Calculated properties

We ran PBEsol + defect scattering theory on Ni substituting for W in WSi2 (space group #139) (remark: not checked against measurements; only the initial slope, as a whole at.% may add far less) and found that its orientationally averaged specific residual resistivity (dilute limit) is 74.6 μΩ cm per at.%.